Simulation summary

PBEsol predicts that H on C's site in 3C-SiC (space group F-43m) (neutral, 1 unpaired electron, H relaxed off the site) (remark: from a small supercell, whose images affect the defect strongly) has an interatomic distance from H to each of its 2 nearest Si among the neighbours of H and of its original site of 1.64 Å, a H–Si bond-stretching force constant k (2 closest Si among the neighbours of H and of its original site) of 3.2 eV/Å², a H–Si distance (3rd to 4th nearest Si among the neighbors of H and of its initial site) of 2.53 Å and a H–Si stretching force constant for the 3rd to 4th nearest Si among the neighbors of H and of its initial site of 0.7 eV/Å². PBEsol gives interstitial H in β-Si3N4 (space group P63/m) (charge -1) (remark: its small supercell probably lowers the symmetry) a hydrogen–silicon distance for the 2 closest silicon neighbors of 1.61 Å, a k$_{stretch}$(H–Si) for the 2 nearest Si atoms of 4.8 eV/Å², a hydrogen–nitrogen distance for the 2 closest nitrogen neighbors of 2.10 Å, a k$_{stretch}$(H–N) for the 2 nearest N atoms of 4.1 eV/Å², a d(H–N) for the 3rd nearest N atom of 2.11 Å and a H–N bond-stretching force constant k (3rd closest N atom) of 3.7 eV/Å².